Calculated properties

crystal & symmetry & system & method & remark & result \\
\hline
GeSiS₃ & #14 & silicon vacancy defect (Vac(Si)) & r2SCAN+rVV10 with HSE06 band edges & further charges may be stable & unpaired electron count at charge 0 0.00; unpaired electron count at charge -1 1; unpaired electron count at charge -2 0.00; unpaired electron count at charge -4 0.00 \\
Ni₃Mg₂O₈ & #12 & (100) facet, top layer Mg, then 4 O & r2SCAN+U & - & filled surface-state level above Ev 0.53 eV; isotropic part of the surface stress tensor (positive for tension) -3.0 N/m \\
Ti3CO2 & Fddd & (010) surface, ending in Ti over TiCO2 & r2SCAN & - & work function 2.5 eV \\
bixbyite In₂O₃ & - & zirconium–vacancy defect pair (Zr(In)–Vac(O)) & r2SCAN & - & (3+/2+) charge transition level above the VBM 1.47 eV; (2+/1+) charge transition level above the VBM 1.59 eV \\